DFT results

| formula | symmetry | system | theory | density of states N(E) averaged over approximately E$_{F}$ ± 0.4 eV [states/eV per atom] |
|---|---|---|---|---|
| Ba$_{2}$Ga$_{3}$Al$_{4}$Ge | P$\bar{4}$m2 | Ge-site Bi, substitution level 1/4 | r2SCAN+rVV10 | 0.236 |
| MgY$_{2}$ScC | P4/mmm | neutral Mg antisite on the Y site, 40-atom host supercell | r2SCAN+SOC | 0.809 |